Simulation summary

| Compound | Space group | Functional | Computed band gap [eV] |
|---|---|---|---|
| Co1 Ge1 Ti1 | P31m, #157 | GGA-PBEsol | 0.00 |